DFT results

Calculations on the transition state in the aqueous cleavage of the Ge-H bond of Ge(GeH3)(SiH3)2-H (a cluster model of SiGe) by HF (3 further explicit waters, etchant at 1 mol/L, direct path with no adduct; at this point: Ge-F forms, Ge-H breaks and H transfer) with ωB97M-V/SMD//B3LYP-D4 yield a Ge(central)–H(leaving) Wiberg index of 0.45, an intrinsic atomic orbital partial charge on the central germanium atom of 0.19 e, an IAO charge on the leaving H of -0.21 e and a Wiberg index of the developing Ge···F bond of 0.25.